When Al-site Ca paired with Al-site Y in AlN (charge +1, spin 1, about Cs symmetry, nucleus: N with 4 Al at 1.85 to 1.90 Å, 2.79 Å from the atom with the most spin, mean of 2 alike) is calculated with PBEsol on HSE06 geometries (remark: the sign means little, as η is near 1), the quadrupolar coupling constant C_Q for nitrogen-14 is 0.18 MHz. When Al on Ga's site next to Mn on Ga's site in wurtzite GaN (P63mc) (charge +1, spin 3/2, about C1 symmetry, nucleus: N with 1 Mn at 1.88 Å and 3 Ga at 2.00 to 2.01 Å, 1.88 Å from the atom with the most spin) is calculated with r2SCAN on HSE06 geometries, the quadrupolar coupling constant C_Q for nitrogen-14 is 1.16 MHz and the spin density integrated over the atom's Voronoi cell is -0.044 electrons. When B-site Zn in c-BN (charge +1, spin 1, about C3v symmetry, nucleus: N with 4 B at 1.56 to 1.57 Å, 2.39 Å from the atom with the most spin, mean of 6 alike) is calculated with r2SCAN on HSE06 geometries, the quadrupolar coupling constant C_Q for nitrogen-14 is 0.24 MHz and the spin density integrated over the atom's Voronoi cell is 0.048 electrons.